Task: estimate the PBE+SOC result for a two-dimensional structure of TiSTe (+3% biaxial strain in its plane).
Answer: ΔE vs. the undeformed cell 13.45 meV per atom and average in-plane stress σ2D (+ tensile, − compressive) 1.964 N/m